Computed values

At the r²SCAN molecular dynamics level, the arsenic recoil atom in AlAs (F-43m) (E_PKA = 11.9 eV, single run, coordination 4 Al, 144-atom box, 0 K, recoil angle ≈3° to [-1-1-1] and 3° to a PKA-to-neighbor bond vector, impact parameter b = 0.1 Å for Al 2.5 Å ahead) shows a kinetic energy of the struck atom (at 61.25 fs) of 0.04 eV, a kinetic energy of the struck atom (at 92.46 fs) of 0.10 eV, a kinetic energy of the struck atom (at 136.29 fs) of 0.79 eV, a kinetic energy of the struck atom (at 204.46 fs) of 0.18 eV, a kinetic energy of the struck atom (at 301.86 fs) of 0.04 eV and a kinetic energy of the struck atom (at 452.82 fs) of 0.02 eV.